DFT results

## monoclinic Sn5GeSe6 (No. 12)
DFT (r2SCAN) results
formation energy: -0.36 eV atom⁻¹

## orthorhombic HfV2Si6 (No. 21)
DFT (r2SCAN) results
formation energy: -0.41 eV atom⁻¹

## rhombohedral CaLuTeSe (No. 160)
PET-OMat-S (machine-learned potential) results
formation energy: -1.57 eV atom⁻¹

## tetragonal Zr4PdAg (No. 123)
DFT (r2SCAN) results
formation energy: -0.31 eV atom⁻¹

## rhombohedral Hf2CGe (No. 160)
vdW-DF3-opt1 results
formation energy: -0.88 eV atom⁻¹

## monoclinic aluminum orthoniobate
DFT-PBEsol results
formation energy: -2.95 eV atom⁻¹

## trigonal V4Te7Se (No. 156)
r²SCAN+D3(BJ) results
formation energy: -0.49 eV atom⁻¹

## YVB4 (P6/mmm)
PET-OMat-S (machine-learned potential) results
formation energy: -0.65 eV atom⁻¹

## orthorhombic PbCu2O3 (No. 65)
MACE-MPA-0 (machine-learned potential) results
formation energy: -0.80 eV atom⁻¹

## rhombohedral Sr2TlInBr6 (No. 146)
DFT-PBEsol results
formation energy: -1.66 eV atom⁻¹

## AuSnBi (F-43m)
rSCAN results
formation energy: 0.02 eV atom⁻¹

## rhombohedral LiLaSe2 (No. 166)
DFT (r2SCAN) results
formation energy: -1.99 eV atom⁻¹